First-principles data

| formula | symmetry | system | theory | remark | result | experiment |
|---|---|---|---|---|---|---|
| Ba2SrLaZr2Ti2N8 | P4mm | - | r²SCAN+rVV10 | - | reflectance difference between polarizations at 1550 nm 68 points | - |
| MnCu7 | Fm-3m | - | r²SCAN | - | net magnetic moment μ 0.00 Bohr magnetons per atom | - |
| Cu2CdO4 | P2/c | - | r²SCAN+U | - | mass per unit volume 5.87 g cm⁻³; decomposition energy ΔEd (compound minus competing phases) 99 meV atom⁻¹ | - |
| lead thiosilicate | Fddd | - | DD-r²SCANH with spin-orbit coupling | - | theoretical bandgap 2.21 eV | - |
| YSiI | P-3m1 | - | r²SCAN | - | net magnetic moment μ 0.00 Bohr magnetons per atom | - |
| Mo4Al3Ge5 | P1 | gap: HSE06, wavelength: 365, period: 100, width: 30, height: 150 | r²SCAN, with independent particles | - | film refractive index at 365 nm 4.00; film k at 365 nm 2.34 | - |
| DyLu3Hg4 | Im-3m | gap: HSE06 | PBEsol, with independent particles | - | thickness for OD 3 at 193 nm 56 nm; film refractive index at 193 nm 1.32; film k at 193 nm 1.97 | - |
| Zr2OsPtSb2 | P21/m | (11-1) face | r²SCAN | - | vacuum work function 3.96 eV | - |
| LiGaSi2As4 | I-4 | - | r²SCANh | - | static relative permittivity 11.5 | - |
| K4Ca4Mn8Sn3Sb5 | P4mm | - | r²SCAN | - | V/N 27.2 Å³ per atom | - |
| ScZr2 | P6/mmm | - | GGA-PBEsol | - | V/N 22.1 Å³ per atom | - |
| TlBa2PbO6 | Fm-3m | - | a learned potential, harmonic, on a structure that the potential relaxed and DFT didn't | - | minimum optical mode frequency at Γ from a machine-learning force field (MLFF, imaginary modes negative) -116 cm^-1; MLIP highest zone-center phonon frequency without the non-analytical correction 674 cm^-1; lowest vibrational wavenumber among modes that double the unit cell (machine-learned force field, negative when imaginary) -91 cm^-1; most negative phonon frequency (MLIP, 0 if no imaginary modes) -116 cm^-1; MLIP maximum phonon frequency 674 cm^-1 | - |
| HgSnF6 | P-1 | - | r²SCAN | - | net magnetic moment μ 0.00 Bohr magnetons per atom | - |
| LuZrHgIn5 | P4/mmm | (113) surface | r²SCAN | - | γ_surf 0.76 J/m^2 | - |
| Mg4Zr3N7 | R3 | - | r²SCAN | - | elastic shear modulus 119 GPa; E-modulus 294 GPa | - |
| ScGaAl2O6 | Pna21 | (112) face | r²SCAN | - | γ_surf 1.48 J/m^2 | - |
| BeGe2O5 | Pnnm | - | r²SCAN | - | mass per unit volume 4.68 g cm⁻³; decomposition energy ΔEd (compound minus competing phases) 49 meV atom⁻¹; E_coh 5.29 eV/atom | - |
| SrLaNb2O3N3 | P1 | - | MPB, on r²SCAN with the gap of HSE06 | - | smallest centre-to-centre separation of a waveguide pair at λ = 633 nm 592 nm | - |
| Ti4Ag9C3 | P-3m1 | - | r²SCAN | - | ρ(300 K) 9.2 micro-ohm cm | - |
| Cs2SnTe4 | Pnma | (100) face | r²SCAN+rVV10 | - | γ_surf 0.27 J/m^2 | - |
| Ag3Ir5S9 | R-3 | - | HSE | without LO-TO splitting | top zone-centre optical mode 430 cm^-1 | - |
| Lu2NiP2 | P63/mmc | - | r²SCAN | - | mass per unit volume 8.78 g cm⁻³; decomposition energy ΔEd (compound minus competing phases) 18 meV atom⁻¹; E_coh 5.49 eV/atom; total DOS at the Fermi energy 0.29 per eV per atom | - |
| zircon-type tantalum borate | - | - | r²SCAN, harmonic | - | r2SCAN wavenumber of the lowest Γ-point optical phonon (negative when imaginary) 162 cm^-1; highest optical phonon frequency at the Gamma point calculated with r2SCAN without LO/TO splitting 1004 cm^-1; lowest wavenumber of the cell-doubling phonons calculated with r2SCAN (negative if imaginary) 100 cm^-1; wavenumber of the largest imaginary mode at the r²SCAN level (written as negative, 0 if absent) 0 cm^-1; maximum phonon frequency (r2SCAN) 1165 cm^-1; ⟨ωph⟩ (r2SCAN) 545 cm^-1 | - |
| c-boron nitride | - | temperature: 300 | Boltzmann equation in the hybrid HSE06 | - | average lattice thermal conductivity at 300 K (HSE06) 971.0 W/m·K; lowest directional lattice thermal conductivity at 300 K from the Boltzmann transport equation with HSE06 971.39 W/m·K; ratio of largest to smallest principal lattice thermal conductivity at 300 K from the phonon Boltzmann equation at the HSE06 level 1.00; mean relative phonon linewidth at 300 K (BTE, HSE06) 0.04 %; proportion of lattice thermal conductivity due to interband phonon tunnelling at 300 K (Boltzmann transport, HSE06) 0.17 % | thermal conductivity = 6 W/(cm K) (cubic, 300 K) |